First-principles data

| formula | theory | remark | result | experimental value |
|---|---|---|---|---|
| FePt (001) deposited on LaCuOS (001) | r²SCAN+rVV10 | this method failed a lab check: work of separation | interfacial work of separation 2.63 J m⁻² | - |
| HfGa2 contact on AlN (0001) | r²SCAN with HSE06 band edges | this method failed its lab check | n-type Schottky barrier 2.62 eV; p-type Schottky barrier 2.99 eV | - |
| KNb0.25Ta0.75O3/PbTiO3 heterojunction, coherently strained to (001)-oriented KNb0.25Ta0.75O3 | a dielectric-dependent hybrid with spin–orbit coupling | - | ΔEv (first layer relative to the second layer) -1.130 eV; calculated bandgap of the first layer 3.450 eV; calculated bandgap of the second layer 2.366 eV | - |
| V3Pt contact on GaSb (110) | r2SCAN | - | interfacial energy 0.69 J m⁻² | - |
| amorphous Ta2Zr2O9 on Ge | dielectric-dependent PBE0 | a learned potential made the glass; this method failed its lab check | calculated insulator band gap 5.551 eV | - |
| Hg0.125Cd0.3125Mg0.5625S0.75Te0.25/InP heterojunction, coherently strained to (110)-oriented InP | HSE06 with spin–orbit coupling | this method failed a lab check: barrier for electrons | ΔEc (second layer relative to the first layer) -0.093 eV | - |
| P63/mmc Ru(10-10) on I-42d ZnCN2(100) | r²SCAN+rVV10 | - | shortest distance across the interface 1.97 Å; interfacial dipole shift 0.45 eV | - |
| Zr contact on diamond (111) | r²SCAN with HSE06 band edges | this method failed its lab check | n-type Schottky barrier 4.06 eV; p-type Schottky barrier 1.24 eV | Zr on C (diamond): Schottky barrier for holes 0.9 eV (single crystal, (100) face, oxygen-terminated surface, UPS) |
| F-43m NiMnSb(111) on P63/mmc LaSeF(0001) | r²SCAN+rVV10 | this method failed a lab check: work of separation | interfacial work of separation 1.29 J m⁻² | - |
| SrZrN2 (10-14) deposited on Ge (110) | r²SCAN+rVV10 | - | interfacial work of separation 1.14 J m⁻²; shortest distance across the interface 1.97 Å; interfacial dipole shift -2.51 eV | - |
| Au (110) deposited on SiGe (110) | r²SCAN+rVV10 | - | shortest distance across the interface 2.36 Å; interfacial dipole shift 0.07 eV | - |
| TiSi on diamond(110) | r2SCAN | - | interfacial energy 3.30 J m⁻² | - |
| Ta2Se contact to 1L-h-BN | r²SCAN+rVV10 with HSE06 band edges | - | n-type Schottky barrier 2.645 eV; p-type Schottky barrier 2.975 eV | - |
| Mo2N (001) deposited on Mg3Sb2 (10-11) | r²SCAN+rVV10 | this method failed a lab check: work of separation | interfacial work of separation 1.71 J m⁻² | - |
| GeSb2Te4 (0001) deposited on TlInTe2 (100) | r²SCAN+rVV10 | - | interfacial work of separation 0.23 J m⁻²; shortest distance across the interface 3.71 Å; interfacial dipole shift 0.01 eV | - |
| ZrSiO4 (110)/NaF (100) heterojunction | r²SCAN+rVV10 with HSE06 band edges | - | ΔEv (film relative to the substrate) 1.10 eV; ΔEc (film relative to the substrate) -1.24 eV | - |
| Pm-3m ThRh3(111) on R-3m Sb(0001) | r²SCAN+rVV10 | - | interfacial work of separation 2.34 J m⁻²; shortest distance across the interface 2.53 Å; contact potential difference Φ(film) − Φ(substrate) -0.36 eV | - |
| ScNi2 (111) deposited on TaN (11-20) (P-6m2) | r²SCAN+rVV10 | - | interfacial work of separation 3.89 J m⁻²; shortest distance across the interface 1.93 Å; contact potential difference Φ(film) − Φ(substrate) 0.01 eV | - |
| BaSrTi2O6 (110) [perovskite (100)] covered by ScAl3 (100) | r²SCAN+rVV10 with HSE06 band edges | this method failed a lab check: a barrier's change between two metals on one substrate | n-type Schottky barrier 0.15 eV; p-type Schottky barrier 3.15 eV | - |
| ScVO4 (101)/HfSe3 (001) heterojunction | r²SCAN+rVV10 with HSE06 band edges | - | ΔEv (film relative to the substrate) -1.68 eV; ΔEc (film relative to the substrate) 1.63 eV | - |
| Pmn21 Cu2CdGeS4(110) on Fm-3m BaS(100) | r²SCAN+rVV10 with HSE06 band edges | - | ΔEv (film relative to the substrate) 0.52 eV; ΔEc (film relative to the substrate) -0.84 eV | - |
| YCuS2 (100) covered by LiPb (10-11) | r²SCAN+rVV10 with HSE06 band edges | this method failed a lab check: a barrier's change between two metals on one substrate | n-type Schottky barrier 0.24 eV; p-type Schottky barrier 2.41 eV | - |
| In2Se3-tet/arsenene vdW heterojunction | HSE06 with r²SCAN's spin-orbit shift | - | calculated bandgap of the bottom layer 2.117 eV; calculated bandgap of the top layer 1.504 eV | - |
| ZrAl3 (001) deposited on cubic ZnS (110) | r²SCAN+rVV10 | - | shortest distance across the interface 2.53 Å; interfacial dipole shift -0.34 eV | - |